Calculated properties

CuNiS2 (space group Cmc21) by DFT-r2SCAN → mean atomic volume 16 Å³ per atom
NiAs2O4 (space group P42/mbc) by DFT-r2SCAN → highest magnetic moment on any atom 1.64 μB, spontaneous magnetization 0.00 T, ferromagnetic stabilization energy relative to the lowest competing magnetic order -12 meV per magnetic atom
α-MoGe2 by r²SCAN+rVV10 → B0 177 GPa
SrSc2O4 (space group Fd-3m) by DFT-r2SCAN → mean atomic volume 14 Å³ per atom
Ho2Be2SiO7 (space group P-421m) by DFT-r2SCAN → modulus of elasticity in shear 99 GPa, tensile modulus 251 GPa
defect chalcopyrite ZnGa2Te4 (space group I-4) by r²SCANh → mean atomic volume 31 Å³ per atom
Ti8CN7 (space group Fm-3m) by r²SCAN+DMFT at 600 K with no U on the anions, paramagnetic, from the conductivity under 0.5 eV → effective plasma frequency ωp from the DMFT optical spectral weight below 0.5 eV 6.70 eV
Ca(N3)2 (space group Fddd), (021) surface by DFT-r2SCAN → E_surf 0.3 J m-2
Ca2Si5N8 (space group Cc) by r²SCAN, of the electrons alone, at long wavelengths → birefringence δ 0.024, n 2.014
MgMn5O8 (space group I-4m2) by r²SCAN+rVV10 (remark: the magnetic order is undecided) → net magnetic moment μ 0.4 μB per atom
Zn2CoSiO5 (space group C2/m) by r²SCAN+U → B0 121 GPa
CsBiMo2O8 (space group P2/c) by DFT-r2SCAN → formation energy from the elements -2.1 eV per atom
wurtzite-derived Zn3MoN4 by MPB, on r²SCAN with the gap of HSE06 → shortest anomalous-dispersion wavelength λ_min of a waveguide 661 nm
Zr3SnO8 (space group P-43m) by DD-RSH-CAM with spin-orbit coupling → theoretical Eg^dir − Eg (DD-RSH-CAM) 0.04 eV
Ba2BiNbO6 (space group R-3) by r²SCAN+rVV10 → density 7.15 g/cc, energy of cohesion 5.85 eV per atom
CaMg4Ag2 (space group P42/mnm) by DFT-r2SCAN → formation energy from the elements -0.2 eV per atom